Calculated properties

A surface O atom (bonded to Ga and In, and to Cl of the adsorbate; 0.1 Å above the adsorbate-free surface's top heavy atom) beside reacted ClF3 (split into ClF2 (on In and O) and F (on Zn)) on clean amorphous InGaZnO4 surface (coverage = 0.86/nm2) was studied in r²SCAN+rVV10 (remark: one small patch, and a learned potential made the glass; other products may be lower), where its bond length O-Ga equals 1.99 Å, its bond length O-In equals 2.34 Å and its bond length O-Cl (to the adsorbate) equals 1.60 Å.